Compound; Case; Functional; Remark; Result
silanol-terminated SiO₂(101) in the α-cristobalite structure, αOH = 4.9 OH/nm² (single silanols only); "reaction O-Hf(OEt)3* + H2O → O-Hf(OH)(OEt)2* + EtOH (co-reactant's ligand exchange; following O-H* + Hf(OEt)4 → O-Hf(OEt)3* + EtOH; the grafted Hf is bonded to one O and one OH of the surface), 1.63 nm² simulation cell"; transition-state theory on RPBE//r2SCAN+rVV10; "r2SCAN+rVV10 missed its lab check on barriers; the products lie above the transition state"; "log10 of the rate in s⁻¹ per unoccupied site for gas-phase reactant at 1 Torr crossing the barrier at 300 °C 2.5; log10 of the rate in s⁻¹ per unoccupied site for gas-phase reactant at 1 Torr crossing the barrier at 400 °C 2.4; common logarithm of the rate constant in s⁻¹ for the adsorbed reactant to cross the barrier at 100 °C 10.0; common logarithm of the rate constant in s⁻¹ for the adsorbed reactant to cross the barrier at 200 °C 10.5; common logarithm of the rate constant in s⁻¹ for the adsorbed reactant to cross the barrier at 300 °C 10.9; common logarithm of the rate constant in s⁻¹ for the adsorbed reactant to cross the barrier at 400 °C 11.1"
otherwise hydrogen-terminated Si(110) surface; reaction H2S(g) → SH* + H* (dissociative adsorption) at two bonded surface atoms (bare Si and bare Si), 1.25 nm² simulation cell; transition-state theory on HSE06-D3(BJ)//r2SCAN+rVV10 with a CCSD(T) cluster correction; r2SCAN+rVV10 missed its lab check on barriers; "log10 of the rate in s⁻¹ per unoccupied site for gas-phase reactant at 1 Torr crossing the barrier at 600 °C 4.7; log10 of the rate in s⁻¹ per unoccupied site for gas-phase reactant at 1 Torr crossing the barrier at 800 °C 4.2; log10 of the rate in s⁻¹ per unoccupied site for gas-phase reactant at 1 Torr crossing the barrier at 1000 °C 3.9; common logarithm of the rate constant in s⁻¹ for the adsorbed reactant to cross the barrier at 400 °C 11.0; common logarithm of the rate constant in s⁻¹ for the adsorbed reactant to cross the barrier at 600 °C 11.4; common logarithm of the rate constant in s⁻¹ for the adsorbed reactant to cross the barrier at 800 °C 11.6"